DFT results

(CH3)2NNH2* dissociating to CH3N(CH2)NH2* + H* on Rh(111) at 2.5 Me-amd/nm², 1.57 nm² cell, Me-amd: N,N'-dimethylacetamidinate
functional: harmonic transition-state theory on optB88-vdW//rev-vdW-DF2
remark: the same calculation in rev-vdW-DF2 missed its lab check on clean surfaces' barriers; may be too fast, as any rise to the separated fragments isn't counted
log10 of the forward rate constant in s⁻¹ (200 °C): 6.6
log10 of the forward rate constant in s⁻¹ (300 °C): 7.7
log10 of the forward rate constant in s⁻¹ (400 °C): 8.5

the reaction N2H4* → NH2NH* + H* on Mo(110) precovered with 4.5 N(CH3)2 per nm², 1.12 nm² cell
functional: harmonic transition-state theory on rev-vdW-DF2
remark: this method missed its lab check on clean surfaces' barriers; the layer rearranges into a higher form than its reference, and a lower one may exist
log10 of the forward rate constant in s⁻¹ (200 °C): 9.3
log10 of the forward rate constant in s⁻¹ (300 °C): 9.8
log10 of the forward rate constant in s⁻¹ (400 °C): 10.2
log10 of the backward rate constant in s⁻¹ (300 °C, per site at unit coverages): -1.1

the reaction AlI3* → AlI2* + I* on Al-terminated Al3Ta(110) precovered with 3.6 N(CH3)2 per nm², 1.4 nm² cell
functional: harmonic transition-state theory on RPBE//rev-vdW-DF2
remark: the layer rearranges into a higher form than its reference, and a lower one may exist; it may split as it lands; no saddle, and the path may rise further; may be too fast, as any rise to the separated fragments isn't counted; the reactant is unbound in this method, so this means little
log10 of the forward rate constant in s⁻¹ (200 °C): 2.3
log10 of the forward rate constant in s⁻¹ (300 °C): 4.0
log10 of the forward rate constant in s⁻¹ (400 °C): 5.3

the reaction CH3CH2CH2CH* → CH3CH2CH2C* + H* on Si-terminated hexagonal MoSi2(10-11)
functional: harmonic transition-state theory on optB88-vdW//rev-vdW-DF2
remark: the same calculation in rev-vdW-DF2 missed its lab check on barriers
log10 of the forward rate constant in s⁻¹ (200 °C): 5.6
log10 of the forward rate constant in s⁻¹ (300 °C): 6.8
log10 of the forward rate constant in s⁻¹ (400 °C): 7.8
log10 of the backward rate constant in s⁻¹ (300 °C, per site at unit coverages): 7.5

the reaction SiHCH2CHCH2* → SiCH2CHCH2* + H* on Ni/Si-terminated NiSi(010) (axes b < a < c)
functional: harmonic transition-state theory on r2SCAN+rVV10//rev-vdW-DF2
remark: the same calculation in rev-vdW-DF2 missed its lab check on barriers
log10 of the forward rate constant in s⁻¹ (200 °C): 7.5
log10 of the forward rate constant in s⁻¹ (300 °C): 8.5
log10 of the forward rate constant in s⁻¹ (400 °C): 9.2
log10 of the backward rate constant in s⁻¹ (300 °C, per site at unit coverages): 7.7

elementary step TiI4* + SiCl3* → TiI3* + SiCl3I* on Si/Ti-terminated Ti5Si3(0001)
functional: harmonic transition-state theory on optB88-vdW//rev-vdW-DF2
remark: the same calculation in rev-vdW-DF2 missed its lab check on barriers; the program warned about an electronic state; the barrier may be too low, as DFT didn't follow the whole path
log10 of the forward rate constant in s⁻¹ (200 °C, per site at unit coverages): -3.5
log10 of the forward rate constant in s⁻¹ (300 °C, per site at unit coverages): -0.7
log10 of the forward rate constant in s⁻¹ (400 °C, per site at unit coverages): 1.2
log10 of the backward rate constant in s⁻¹ (300 °C, per site at unit coverages): 0.9

the reaction HCHO* → HCO* + H* on Ir(111) precovered with 1.9 (Cp) per nm², 1.61 nm² cell
functional: harmonic transition-state theory on rev-vdW-DF2
remark: this method missed its lab check on clean surfaces' barriers; the layer has a lower arrangement that the search missed; the saddle is mainly another motion than the bond's breaking
log10 of the forward rate constant in s⁻¹ (200 °C): 11.9
log10 of the forward rate constant in s⁻¹ (300 °C): 12.1
log10 of the forward rate constant in s⁻¹ (400 °C): 12.2
log10 of the backward rate constant in s⁻¹ (300 °C, per site at unit coverages): 5.6

SiH2Cl2* → SiH2Cl* + Cl* on CoSi2(111), Si-terminated, 1.3 iPr-amd nm⁻² precoverage, 1.49 nm² cell, iPr-amd: N,N'-diisopropylacetamidinate
functional: harmonic transition-state theory on rev-vdW-DF2
remark: this method missed its lab check on clean surfaces' barriers
log10 of the forward rate constant in s⁻¹ (200 °C): 2.3
log10 of the forward rate constant in s⁻¹ (300 °C): 4.0
log10 of the forward rate constant in s⁻¹ (400 °C): 5.1
log10 of the backward rate constant in s⁻¹ (300 °C, per site at unit coverages): -2.9
log10 of the reaction probability per collision from the gas (300 °C, if the layer doesn't block it): -8.9

RuCl2(CO)3* → RuCl2(CO)2* + CO* on the (110) face of CsCl-type RuSi, Ru/Si-terminated, with an Si precoverage of 14.4 per nm², 0.97 nm² cell
functional: harmonic transition-state theory on optB88-vdW//rev-vdW-DF2
remark: the same calculation in rev-vdW-DF2 missed its lab check on clean surfaces' barriers; the surface itself rearranges; the barrier may be too high, as the path starts above the reactants' lowest state; only an estimate, as no saddle converged; may be too fast, as any rise to the separated fragments isn't counted
log10 of the forward rate constant in s⁻¹ (200 °C): 1.3
log10 of the forward rate constant in s⁻¹ (300 °C): 3.1
log10 of the forward rate constant in s⁻¹ (400 °C): 4.4

Ta(CH3O)4N* + CH3OH* formation from Ta(CH3OH)(CH3O)4N* on the (10-11) plane of ε-TaN with a terminating N layer
functional: harmonic transition-state theory on r2SCAN+rVV10//rev-vdW-DF2
remark: the same calculation in rev-vdW-DF2 missed its lab check on barriers; the barrier may be far too high, as the path may not begin at the reactant's lowest pose
log10 of the forward rate constant in s⁻¹ (200 °C): 9.1
log10 of the forward rate constant in s⁻¹ (300 °C): 10.1
log10 of the forward rate constant in s⁻¹ (400 °C): 10.7
log10 of the backward rate constant in s⁻¹ (300 °C, per site at unit coverages): -1.1

reaction Ru(C6H6)(tmm)* + O* → Ru(cyclo[CCHCHCHCHCH])(tmm)* + OH* on Ru(0001) precovered with 10.1 O per nm², 1.59 nm² cell, tmm: trimethylenemethane
functional: harmonic transition-state theory on rev-vdW-DF2
remark: this method missed its lab check on clean surfaces' barriers; only an estimate, as no saddle converged; may be too fast, as any rise to the separated fragments isn't counted
log10 of the forward rate constant in s⁻¹ (200 °C, per site at unit coverages): 1.3
log10 of the forward rate constant in s⁻¹ (300 °C, per site at unit coverages): 3.4
log10 of the forward rate constant in s⁻¹ (400 °C, per site at unit coverages): 4.8

reaction Ni(iPr-amd)2* → Ni(CH3CH(CH3)NC(CH3)NC(CH3)CH3)(iPr-amd)* + H* on Al/Ni-terminated NiAl(110) precovered with 8.5 H per nm², 1.64 nm² cell, iPr-amd: N,N'-diisopropylacetamidinate
functional: harmonic transition-state theory on r2SCAN+rVV10//rev-vdW-DF2
remark: the same calculation in rev-vdW-DF2 missed its lab check on clean surfaces' barriers; the barrier may be far too high, as the path may not begin at the reactant's lowest pose; the surface itself rearranges; may be too fast, as any rise to the separated fragments isn't counted
log10 of the forward rate constant in s⁻¹ (200 °C): 4.2
log10 of the forward rate constant in s⁻¹ (300 °C): 5.9
log10 of the forward rate constant in s⁻¹ (400 °C): 7.0

the reaction Al(Me-amd)(C2H5)2* → Al(C2H5)2* + Me-amd* on Al-terminated Ni2Al3(10-11), Me-amd: N,N'-dimethylacetamidinate
functional: harmonic transition-state theory on RPBE//rev-vdW-DF2
log10 of the forward rate constant in s⁻¹ (200 °C): 5.3
log10 of the forward rate constant in s⁻¹ (300 °C): 6.8
log10 of the forward rate constant in s⁻¹ (400 °C): 7.9
log10 of the backward rate constant in s⁻¹ (300 °C, per site at unit coverages): -1.4
log10 of the reaction probability per collision from the gas (300 °C): -12.3

the reaction AlH(CH3)2Cl* → AlH(CH3)2* + Cl* on Al/Ru-terminated RuAl(110)
functional: harmonic transition-state theory on optB88-vdW//rev-vdW-DF2
remark: the same calculation in rev-vdW-DF2 missed its lab check on barriers; the saddle is mainly another motion than the bond's breaking; further bonds break past the saddle
log10 of the forward rate constant in s⁻¹ (200 °C): 13.0
log10 of the forward rate constant in s⁻¹ (300 °C): 13.1
log10 of the forward rate constant in s⁻¹ (400 °C): 13.1
log10 of the backward rate constant in s⁻¹ (300 °C, per site at unit coverages): 8.6

Al(CH3CH(CH2)CH3)2(ads) + ZrCl4(ads) → Al(CH3CH(CH2)CH3)2Cl(ads) + ZrCl3(ads) on Al-terminated D0₂₃-ZrAl3(110)
functional: harmonic transition-state theory on rev-vdW-DF2
remark: this method missed its lab check on barriers; further bonds break past the saddle
log10 of the forward rate constant in s⁻¹ (200 °C, per site at unit coverages): 1.5
log10 of the forward rate constant in s⁻¹ (300 °C, per site at unit coverages): 3.5
log10 of the forward rate constant in s⁻¹ (400 °C, per site at unit coverages): 4.8
log10 of the backward rate constant in s⁻¹ (300 °C, per site at unit coverages): 8.5

surface reaction PtF6* → PtF5* + F* over PtSi(011), Si-terminated, axes b < a < c, with a preadsorbed H density of 2.5 per nm², 1.58 nm² cell
functional: harmonic transition-state theory on optB88-vdW//rev-vdW-DF2
remark: the same calculation in rev-vdW-DF2 missed its lab check on clean surfaces' barriers; it may split as it lands; may be too fast, as any rise to the separated fragments isn't counted; further bonds break past the saddle
log10 of the forward rate constant in s⁻¹ (200 °C): 12.5
log10 of the forward rate constant in s⁻¹ (300 °C): 12.6
log10 of the forward rate constant in s⁻¹ (400 °C): 12.7

reaction Ti(N(CH3)2)3(Cp)* → Ti(N(CH3)2)3* + (Cp)* on Si-terminated C54-TiSi2(111) precovered with 13.2 H per nm², 1.82 nm² cell
functional: harmonic transition-state theory on rev-vdW-DF2
remark: this method missed its lab check on clean surfaces' barriers; the surface itself rearranges; the layer rearranges into a lower form than its reference; counts from the reactant's rearranged layer; the top may be too high, as its layer is in a higher form than the reactant's; the search may have missed a lower arrangement of the layer; may include a further rebuilding of the surface; may be too fast, as any rise to the separated fragments isn't counted
log10 of the forward rate constant in s⁻¹ (200 °C): -3.4
log10 of the forward rate constant in s⁻¹ (300 °C): -0.5
log10 of the forward rate constant in s⁻¹ (400 °C): 1.5

the reaction MoP(PF3)2* → MoP(PF3)* + PF3* on Mo/N-terminated β-Mo2N(001)
functional: harmonic transition-state theory on optB88-vdW//rev-vdW-DF2
remark: the same calculation in rev-vdW-DF2 missed its lab check on barriers; the barrier may be too low, as DFT didn't follow the whole path
log10 of the forward rate constant in s⁻¹ (200 °C): 1.7
log10 of the forward rate constant in s⁻¹ (300 °C): 3.7
log10 of the forward rate constant in s⁻¹ (400 °C): 5.1
log10 of the backward rate constant in s⁻¹ (300 °C, per site at unit coverages): 3.3

reaction Cu(CH3CH(CH2)CH3)* → Cu(CH3C(CH2)CH3)* + H* on Al/Cu-terminated θ-CuAl2(101)
functional: harmonic transition-state theory on r2SCAN+rVV10//rev-vdW-DF2
remark: the same calculation in rev-vdW-DF2 missed its lab check on barriers; a bond is so stretched that an adsorbate may be little more than its pieces
log10 of the forward rate constant in s⁻¹ (200 °C): 4.6
log10 of the forward rate constant in s⁻¹ (300 °C): 6.0
log10 of the forward rate constant in s⁻¹ (400 °C): 7.0

reaction Hf(HCl)Cp2(NH)Cl* → HfCp2(NH)Cl* + HCl* on Hf/N-terminated HfN(100)
functional: harmonic transition-state theory on r2SCAN+rVV10//rev-vdW-DF2
remark: the same calculation in rev-vdW-DF2 missed its lab check on barriers; an adsorbate's ring lies on the surface, and has nearly left its metal; the barrier may be far too high, as the path may not begin at the reactant's lowest pose; a reactant or product has no intact minimum
log10 of the forward rate constant in s⁻¹ (200 °C): -9.4
log10 of the forward rate constant in s⁻¹ (300 °C): -5.4
log10 of the forward rate constant in s⁻¹ (400 °C): -2.5

SiH4* + F* → SiH3* + HF* at the Si-terminated (021) facet of ZrSi2, Miller indices referred to axes c < a < b
functional: harmonic transition-state theory on optB88-vdW//rev-vdW-DF2
remark: the same calculation in rev-vdW-DF2 missed its lab check on barriers; only an estimate, as no saddle converged
log10 of the forward rate constant in s⁻¹ (200 °C, per site at unit coverages): 2.3
log10 of the forward rate constant in s⁻¹ (300 °C, per site at unit coverages): 4.1
log10 of the forward rate constant in s⁻¹ (400 °C, per site at unit coverages): 5.3
log10 of the backward rate constant in s⁻¹ (300 °C, per site at unit coverages): 7.8

TiO(CH3CH(CH3)O)2(ads) → TiO(CH3CH(CH3)O)(ads) + CH3CH(CH3)O(ads) on TiN(100) with N/Ti termination
functional: harmonic transition-state theory on RPBE//rev-vdW-DF2
log10 of the forward rate constant in s⁻¹ (200 °C): -9.1
log10 of the forward rate constant in s⁻¹ (300 °C): -5.3
log10 of the forward rate constant in s⁻¹ (400 °C): -2.7
log10 of the backward rate constant in s⁻¹ (300 °C, per site at unit coverages): 3.5

decomposition of adsorbed SiH2F2 to adsorbed SiHF2 and adsorbed H on silicon-terminated HfSi(210) (indexed with b < c < a)
functional: harmonic transition-state theory on r2SCAN+rVV10//rev-vdW-DF2
remark: the same calculation in rev-vdW-DF2 missed its lab check on barriers
log10 of the forward rate constant in s⁻¹ (200 °C): 9.9
log10 of the forward rate constant in s⁻¹ (300 °C): 10.7
log10 of the forward rate constant in s⁻¹ (400 °C): 11.2
log10 of the backward rate constant in s⁻¹ (300 °C, per site at unit coverages): 13.1
log10 of the reaction probability per collision from the gas (300 °C): 0.0

CH2CCH* → CH2CC* + H* on Al/Cu-terminated η2-CuAl(001) (axes b < c < a)
functional: harmonic transition-state theory on rev-vdW-DF2
remark: this method missed its lab check on barriers
log10 of the forward rate constant in s⁻¹ (200 °C): 1.2
log10 of the forward rate constant in s⁻¹ (300 °C): 3.3
log10 of the forward rate constant in s⁻¹ (400 °C): 4.8
log10 of the backward rate constant in s⁻¹ (300 °C, per site at unit coverages): 7.2

Br loss from NbBr5* to give NbBr4* and Br* on the Si-terminated (10-12) facet of NbSi2 already carrying 5.2 I adatoms per nm², 1.53 nm² cell
functional: harmonic transition-state theory on rev-vdW-DF2
remark: this method missed its lab check on clean surfaces' barriers; an adsorbed state may be short-lived; the saddle has no imaginary mode on a rigid slab; the surface itself rearranges; the layer rearranges into a higher form than its reference, and a lower one may exist; may be too fast, as any rise to the separated fragments isn't counted
log10 of the forward rate constant in s⁻¹ (200 °C): -1.7
log10 of the forward rate constant in s⁻¹ (300 °C): 0.4
log10 of the forward rate constant in s⁻¹ (400 °C): 1.9

SiH3Cl(ads) → SiH3(ads) + Cl(ads) on Si-terminated TaSi2(10-12), CH3O-precovered at 7.9 nm⁻², 1.53 nm² cell
functional: harmonic transition-state theory on r2SCAN+rVV10//rev-vdW-DF2
remark: the same calculation in rev-vdW-DF2 missed its lab check on clean surfaces' barriers; the surface itself rearranges; an adsorbed state may be short-lived; it may split as it lands; the layer has a lower arrangement that the search missed; the search may have missed a lower arrangement of the layer; may include a further rebuilding of the surface; no saddle, and the path may rise further
log10 of the forward rate constant in s⁻¹ (200 °C): 7.4
log10 of the forward rate constant in s⁻¹ (300 °C): 8.4
log10 of the forward rate constant in s⁻¹ (400 °C): 9.0